Computed values

- hexagonal lanthanum(III) oxide, Ni dopant on a La site (Ni_La): r²SCAN Bader charge of the Ni atom (defect charge +3) 1.45 e, Bader charge of the Ni atom (defect charge 0) 1.29 e, Bader charge of the Ni atom (defect charge -1) 1.22 e, Bader charge of the Ni atom (defect charge -2) 0.63 e, Bader charge of the Ni atom (defect charge -3) 0.16 e
- (111) surface of nickel with one adatom, added Ni atom (originally bonded to 3 Ni), surface unit cell of 1.30 nm²: r²SCAN+rVV10 Bader charge of the Ni atom 0.11 e, length of the Ni atom's shortest bond to the surface 2.29 Å
- cubic gallium(III) phosphide, Ni dopant on a Ga site (Ni_Ga): r²SCAN (remark: this charge state isn't settled) Bader charge of the Ni atom (defect charge +1) 0.27 e